HSE run on near-interfacial Si-site C in the SiO2/4H-SiC(11-20) system, distance to interface 2 = 2.0 Å, in a-SiO2, nearest neighbors 1 × C, 3 × O (remark: one site in one model; includes a wider rearrangement of the stack; its depth differs with its charge; this method missed its lab check) finished: Hubbard U of the defect level, U_eff, with q = +1 as the middle charge state = 1.47 eV